Computed values

Crystal	Symmetry	System	Functional	Remark	Common logarithm of the equilibrium F-to-host atom ratio in solid solution at 100 °C	Common logarithm of the equilibrium F-to-host atom ratio in solid solution at 400 °C	Common logarithm of the equilibrium F-to-host atom ratio in solid solution at 800 °C
titanium monocarbide	Fm-3m, cubic	F_i, F on the C site with the host atom pushed off it, p(HF) = p(H2) = 1 bar, assuming no compound formation	r2SCAN+rVV10 on rescaled r2SCAN geometries	not checked against measurements	-29.1	-17.9	-12.6
N2 Ta1 Ti1	I4_1/amd, tetragonal	F_i, F2 partial pressure of 1 bar, provided no compound precipitates	DFT (r2SCAN)	not checked against measurements; the real crystal is probably full of vacancies, unlike this ideal one	-19.5	-12.7	-9.4